First-principles data

Crystal & System & Theory & Remark & Result \\
\hline
N_O defect in amorphous InGaZnO$_4$ with a low mass density of 5.24 g cm⁻³ & O site with d(O–Ga) = 1.87 Å and d(O–In) = 2.11, 2.15 Å in the defect-free cell, ε$_F$ at CBM, μ = ½E(N$_2$) and ½E(O$_2$) & hybrid DFT (HSE06) & a learned potential made the glass; not checked against measurements, and a related check on crystals missed; a single hole may be bound too weakly; one site in one model & E$_f$ (q = 0) 4.64 eV \\
CH$_3$CHC/Mo(110) & - & rev-vdW-DF2 & this method missed its lab check; some starts fell apart, so it may be short-lived & ΔE$_{form}$ (ref. CH$_4$(g) and H$_2$(g)) 1.76 eV \\
CCHCH$_2$CCCH$_2$CH$_2$CHO/Ru(0001) & - & optB88-vdW//rev-vdW-DF2 & the same calculation in rev-vdW-DF2 missed its lab check & formation energy taking CH$_4$(g), H$_2$O(g) and H$_2$(g) as reference states 6.46 eV \\
NH$_2$N/Ir(111) & - & RPBE//rev-vdW-DF2 & the same calculation in rev-vdW-DF2 missed its lab check & ΔE$_{form}$ (ref. NH$_3$(g) and H$_2$(g)) 1.87 eV \\